Task: estimate the r²SCAN result for the (010) surface of In4GaP4Sb [Imm2] (6.3 Å film).
Answer: electron affinity 4.7 eV

Task: estimate the HSE06 result for a two-dimensional crystal of PdN2O6 [P2_1/c] (1-layer).
Answer: electron affinity 4.7 eV

Task: estimate the r2SCAN+rVV10 result for the (110) face of half-Heusler CdNaAs (9.2 Å thick film).
Answer: electron affinity 3.2 eV

Q: What does LDA give for the (101) face of Zr2N2O [I4/mmm] (7.5 Å thick film)?
A: The electron affinity is 3.2 eV.

Task: estimate the PBEsol result for the (11-20) face of Sn2PbSe2Te [P3m1] (8.6 Å thick film).
Answer: electron affinity 3.9 eV

Task: estimate the PBEsol result for the (110) face of AgScSrSSe2 [Cmcm] (11.5 Å thick film).
Answer: electron affinity 3.6 eV

Q: What does HSE06 give for the (11-20) face of CuGePS [R3m] (3.7 Å thick film)?
A: The electron affinity is 3.9 eV.

Task: estimate the r²SCAN result for the (110) face of Sn3Sr2O8 [C2/m] (11.1 Å thick film).
Answer: electron affinity 3.1 eV

Q: What does vdW-DF2 give for the (110) face of MnCs2Cl6 [Fm-3m] (14.3 Å thick film)?
A: The electron affinity is 5.7 eV.

Q: What does GAM give for the (110) face of β-Sr2GeN2 (9.7 Å thick film)?
A: The electron affinity is 2.1 eV.

Task: estimate the HSE06 result for the (001) surface of Na2ThAg2Se4 [C2/m] (20.8 Å film).
Answer: electron affinity 2.4 eV

Task: estimate the mBEEF result for the (100) surface of La4SSe5 [Immm] (8.6 Å film).
Answer: electron affinity 3.6 eV